Compound; Space group; System; Theory; Remark; Result
Hf2RhNi3Al2; P3m1; -; optPBE-vdW; -; density of states within about 0.2 eV of the Fermi level 0.601 states/eV per atom
MgCd3S2Se2; Fmm2; -; PET-OMAD-S (machine-learned potential); -; bulk modulus 54 GPa
K₂LaNb₅O₁₅; P4/mbm; -; DD-PBE0; -; theoretical smallest direct gap 3.871 eV
Nb₆V; R3̄; +1.5% (0001) biaxial strain, out-of-plane dimension fixed; DFT-PBEsol; -; "density of states within about 0.2 eV of the Fermi level 1.527 states/eV per atom; energy relative to the unstrained cell 8.412 meV/atom; mean in-plane stress, positive in tension 5.435 GPa"
Pt₂TaTe₆; C2/m; -; rev-vdW-DF2; -; theoretical band gap 0.00 eV
SiS₂; I4̄2d; pressurized to 6 GPa; DD-RSH-CAM; -; theoretical band gap 3.85 eV
In₄BP₂As₃; R3m; -; SCAN+rVV10; doubtful: it includes the strain energy of another functional's geometry; energy of formation -0.07 eV/atom
cubic Li₂S; -; -; DFT-PBEsol; -; "Poisson's ratio (Hill average) 0.185; longitudinal speed of sound in a polycrystal 7.183 km/s; transverse speed of sound in a polycrystal 4.466 km/s; elastic Debye temperature 593.4 K"